With r2SCAN+rVV10//rev-vdW-DF2, we obtain for the reaction Mo(N(CH3)2)(NH3)* → Mo(N(CH3)2)* + NH3* on Mo/N-terminated β-Mo2N(001) (remark: the same calculation in rev-vdW-DF2 missed its lab check) a forward activation barrier from the adsorbed reactant of 0.70 eV. With r²SCAN, we obtain for a Ga-site vacancy next to a N substitutional on O in monoclinic Ga2O3 (charge +4, at a 4-fold site of Ga and a 4-fold site of O, C1 but nearly Cs symmetry, local vibrational mode: the 3rd highest of 3, mostly of atoms other than the defect's N) a kinetic energy distribution (KED) fraction for the more strongly contributing of 2 O atoms located 1.26 Å from the defect N of 0.36, a proportion of the vibrational mode's kinetic energy carried by an O neighbour 1.26 Å away from the N of the defect (lesser share of 2 such neighbours) of 0.36 and a normalized kinetic energy distribution (KED) weight in the mode for a neighboring O atom 1.24 Å away from the defect's N of 0.27. Calculations on a C atom (in C16H42N4Zr; bonded to 2 H, N and C; one of 8 alike) of reacted Zr(NEt2)4 (turned into C16H42N4Zr (with H2 from the slab, on O)) on α-cristobalite SiO2(101) with 4.9 single silanols per nm² (coverage 0.61 per nm²) with HSE06 ΔSCF on r2SCAN+rVV10 geometries (remark: its lab check passed, but had no case like this; other products may be lower) yield an EB(C 1s) (adsorbate-free surface E_vac = 0, calibrated to one experimental line) of 291.80 eV. With r2SCAN-D4//ωB97X-D3(BJ), we obtain for gaseous BCl2(NH2) (name: aminodichloroborane) (remark: not checked against measurements) an adiabatic ionization energy of 10.26 eV. Calculations on the reaction B-O + NH3 → B-NH2 + H-O of one molecule with one B-O bond in BPSG (Si28B6P4O75 model, Si:B:P = 14:3:2) (one bond selected for low product energy, r = 1.36 Å, CN(attacked B) = 3 O, CN(leaving O) = 1 B + 1 Si, angle at the leaving atom 149°) with PBE0-D3(BJ) on r2SCAN+rVV10 geometries (remark: not checked against measurements; the glass is a bond-switching model) yield a relative energy ΔE of the reactant complex (free gas + empty glass = 0) of -0.89 eV. With r2SCAN+rVV10, we obtain for one Ti atom on free-standing monolayer 1H-WSe2 with two neighbouring empty Se columns (remark: this method missed its lab check) an E_ads at the most favorable site, referenced to the isolated atom, positive for binding of 5.04 eV, an energy at the penetration transition state, referenced to the free atom of -3.79 eV, a ΔE at the most stable site vs. bulk Ti of -0.16 eV, an energy change on moving one Ti atom from the bulk to the transition state for crossing the sheet of 1.09 eV, a relative energy of the deepest site (zero: adatom on pristine sheet) of -3.49 eV and a transition-state energy for passing through the sheet, relative to an adatom on the pristine sheet of -2.24 eV. Calculations on the gas-phase reaction Te(iBu)Cl → TeCl + iBu with a collision-limit estimate on CCSD(T)//PBE0-D3(BJ) (remark: not checked against measurements; spin-orbit coupling is treated only roughly) yield a log10 of an upper bound on the high-pressure rate constant in s⁻¹ at 200 °C of -6.0, a log10 of an upper bound on the high-pressure rate constant in s⁻¹ at 300 °C of -1.7 and a log10 of an upper bound on the high-pressure rate constant in s⁻¹ at 400 °C of 1.4. With PBEsol ΔSCF on r2SCAN+rVV10 geometries, we obtain for a Cl atom (bonded to Ta, and to 2 Ru of the surface; one of 2 alike) of intact adsorbed TaCl5 on bare Ru(0001) (coverage 0.99 per nm²) (remark: not checked against measurements) a Cl 2p3/2 binding energy plus the adsorbate-free surface's work function, minus the 2p3/2 binding energy of Cl bonded to Ta in gaseous TaCl5 at 2.32 Å from its heavy neighbor of -1.35 eV. With HSE06-D3(BJ)//r2SCAN+rVV10, we obtain for the etch step *ZnBr + HBr(g) → *ZnBr-Br + H (on 1 O) (HBr splitting its H-Br bond; once the site has reacted with 1 HBr) on bare amorphous InGaZnO4 (at a site with one Zn that starts bonded to O at 1.95, O at 2.03, O at 2.04 and Br at 2.41 Å, 1.16 nm² cell) (remark: not checked against measurements; a barrierless path may exist; one patch of a glass that a learned potential made) a forward barrier from the adsorbed state of 0.06 eV, an E(TS) − E(separated reactants) of -0.28 eV, a backward barrier of 0.69 eV and an overall reaction barrier, taken as the greatest climb from any state to one after it of 0.06 eV. With r2SCAN+rVV10, we obtain for a surface Si atom (bonded to 3 Si, and to Si of the adsorbate; level with the adsorbate-free surface's top heavy atom) beside the adsorbed product of the step Si-H* + Si(OEt)4 → Si-Si(OEt)3* + EtOH on Si(100)-(2×1), with one H on each dimer atom (coverage 0.85 per nm²) (remark: the product may have lower forms) a shortest Si-Si bond distance of 2.36 Å, a longest Si-Si bond distance of 2.42 Å and a bond distance r(Si–Si) to the adsorbate of 2.35 Å. Calculations on V_O near the a-Al2O3/a-InGaZnO4 interface (2.4 Å into the amorphous InGaZnO4 from interface 1, total charge 0, reaction: the O vacancy + H2 → 2 H on its cations) with r2SCAN+rVV10 (remark: one path at one site in one model; the H2 is bound to the site; may include a change elsewhere in the stack; the start is hardly a minimum; the reactants have a lower arrangement; not checked against measurements) yield an initial-state energy, EIS, with the lone neutral site and H2 in the gas phase as the energy zero of 0.93 eV. With r2SCAN+rVV10//rev-vdW-DF2, we obtain for the reaction AlH2(EtCp)* → AlH2* + (EtCp)* on Al/Ni-terminated NiAl(110) (remark: the same calculation in rev-vdW-DF2 missed its lab check; the saddle has no imaginary mode on a rigid slab; the barrier may be far too high, as the path may not begin at the reactant's lowest pose; DFT didn't follow the whole path; the saddle is mainly another motion than the bond's breaking) a forward activation barrier from the adsorbed reactant of 0.71 eV and a transition-state energy referenced to the vapour-phase reactant of -2.02 eV.